Simulation summary

DFT-r2SCAN predicts that tin-119 Mössbauer spectra of SnZnLaCa [F-43m] has an isomer shift against CaSnO3 or SnO2 (Sn) of 2.00 mm/s and a quadrupole splitting (Sn) of 0.00 mm/s.

DFT-r2SCAN gives tin-119 Mössbauer spectra of SnLiNaF6 [P-31c] an isomer shift against CaSnO3 or SnO2 (Sn) of -0.26 mm/s, a quadrupole splitting (Sn) of -0.31 mm/s, a field gradient Vzz (Sn) of 3.77 ×10²¹ V/m² and a field gradient's asymmetry (Sn) of 0.00.

DFT-r2SCAN predicts that tin-119 Mössbauer spectra of MoSnMgO6 [P4_2nm] has an isomer shift against CaSnO3 or SnO2 (Sn) of 0.06 mm/s, a quadrupole splitting (Sn) of 0.25 mm/s, a field gradient Vzz (Sn) of -2.91 ×10²¹ V/m² and a field gradient's asymmetry (Sn) of 0.42.

r²SCAN+rVV10 gives tin-119 Mössbauer spectra of SnYCsTe3 [P2_1/m] an isomer shift against CaSnO3 or SnO2 (Sn) of 2.84 mm/s, a quadrupole splitting (Sn) of 0.78 mm/s, a field gradient Vzz (Sn) of -9.13 ×10²¹ V/m² and a field gradient's asymmetry (Sn) of 0.41.

DFT-r2SCAN gives the 119Sn Mössbauer spectrum of La2NiSnN [P21/m] an isomer shift against CaSnO3 or SnO2 (Sn) of 1.86 mm/s, a quadrupole splitting (Sn) of -1.25 mm/s, a field gradient Vzz (Sn) of 14.3 ×10²¹ V/m² and a field gradient's asymmetry (Sn) of 0.56.

r²SCAN+rVV10 gives tin-119 Mössbauer spectra of alpha-tin monoselenide an isomer shift against CaSnO3 or SnO2 (Sn) of 3.29 mm/s, a quadrupole splitting (Sn) of 0.97 mm/s, a field gradient Vzz (Sn) of -11.5 ×10²¹ V/m² and a field gradient's asymmetry (Sn) of 0.32.

r²SCAN+rVV10 predicts that tin-119 Mössbauer spectra of Sn2Cs2Se2S [C2/m] has an isomer shift against CaSnO3 or SnO2 (Sn) of 2.99 mm/s, a quadrupole splitting (Sn) of 0.68 mm/s, a field gradient Vzz (Sn) of -8.17 ×10²¹ V/m² and a field gradient's asymmetry (Sn) of 0.16.

r²SCAN+rVV10 predicts that tin-119 Mössbauer spectra of SnCdSBr2 [Cmcm] has an isomer shift against CaSnO3 or SnO2 (Sn) of 3.70 mm/s, a quadrupole splitting (Sn) of -1.41 mm/s, a field gradient Vzz (Sn) of 16.1 ×10²¹ V/m² and a field gradient's asymmetry (Sn) of 0.60.